Calculated properties

Ti4RhIr3 (I4/mmm, no. 139)
functional: r²SCAN
atomic volume: 14.8 Å^3/atom

LiBi3O4I2 (Amm2, no. 38)
functional: r²SCAN
atomic volume: 21.1 Å^3/atom

FeCuAl2 (Fm-3m, no. 225)
functional: r²SCAN
atomic volume: 12.6 Å^3/atom

Ce4IrBr5 (C2/m)
functional: r2SCAN+U
atomic volume: 34.5 Å^3/atom

Nb3WCr8 (P3m1, no. 156)
functional: r²SCAN
atomic volume: 13.6 Å^3/atom

Sc2ZrAu3 (P2/m, no. 10)
functional: r²SCAN
atomic volume: 19.5 Å^3/atom

TiTa2Fe8Al (P3m1, no. 156)
functional: r²SCAN
atomic volume: 13.1 Å^3/atom

La4ScTe7 (Cm)
functional: r2SCAN+rVV10
atomic volume: 34.2 Å^3/atom

Cs2BaPu3O12 (P-1, no. 2)
functional: r²SCAN
atomic volume: 18.1 Å^3/atom

C8H6Br2O (P212121, no. 19)
functional: r2SCAN+rVV10
atomic volume: 12.1 Å^3/atom

Na2LiUCl6 (R3)
functional: r2SCAN+U
atomic volume: 25.7 Å^3/atom

BaSr2Al (P4mm)
functional: r²SCAN
atomic volume: 45.7 Å^3/atom

C11H21N3 (Cc, no. 9)
functional: r2SCAN+rVV10
atomic volume: 7.8 Å^3/atom

Ba3CoPu2O9 (P-3m1)
functional: r2SCAN+U
atomic volume: 15.3 Å^3/atom

Ti6In2C (Fm-3m, no. 225)
functional: r²SCAN
atomic volume: 16.6 Å^3/atom

PdIn5 (Pmma)
functional: r²SCAN
atomic volume: 23.5 Å^3/atom

Ba4YNb3O12 (Im-3m, no. 229)
functional: r²SCAN
atomic volume: 14.5 Å^3/atom

NbNi2Pt6 (C2/m, no. 12)
functional: r²SCAN
atomic volume: 14.6 Å^3/atom

LiAlI4 (I-4, no. 82)
functional: r2SCAN+rVV10
atomic volume: 38.3 Å^3/atom

Sr5As3F (I4/mcm, no. 140)
functional: r2SCAN+rVV10
atomic volume: 28.3 Å^3/atom

MgCr3VS8 (R3m, no. 160)
functional: r²SCAN
atomic volume: 18.8 Å^3/atom

Li3PdNp2S6 (C2/m, no. 12)
functional: r²SCAN
atomic volume: 19.7 Å^3/atom

Cr9Ru4 (R-3m, no. 166)
functional: r²SCAN
atomic volume: 12.5 Å^3/atom

PbAsO2F (Cmcm, no. 63)
functional: r²SCAN
atomic volume: 15.2 Å^3/atom

Ba3Ga2Te6 (C2/c, no. 15)
functional: r2SCAN+rVV10
atomic volume: 36.6 Å^3/atom

FrAuNpTe3 (Cmcm)
functional: r2SCAN+rVV10
atomic volume: 35.9 Å^3/atom

C11H12N2O (P21, no. 4)
functional: r2SCAN+rVV10
atomic volume: 8.7 Å^3/atom

La2ZnSi2 (P4/mbm)
functional: r²SCAN
atomic volume: 24.2 Å^3/atom

SrCrN3 (P21/m)
functional: r²SCAN
atomic volume: 13.7 Å^3/atom

PbGaCl3 (C2/m, no. 12)
functional: r2SCAN+rVV10
atomic volume: 29.1 Å^3/atom

Hg2CdF8 (P-1)
functional: r2SCAN+rVV10
atomic volume: 14.4 Å^3/atom

La7AsP5 (Cmcm, no. 63)
functional: r2SCAN+rVV10
atomic volume: 28.7 Å^3/atom